Calculated properties

With DD-PBE0 on r2SCAN geometries, we obtain for one excess Li atom in hydrogenated a-SiN at 20 at.% H (EF = Eg/2 above the VBM) (remark: not checked against measurements; the glass is a bond-switching model) a thermodynamically stable charge state of 1 e.